DFT results

Task: estimate the r2SCAN meta-GGA result for Ba$_3$OSi(120) surface in Pnma (remark: perhaps lowered by a distortion).
Answer: surface energy 0.55 J/m2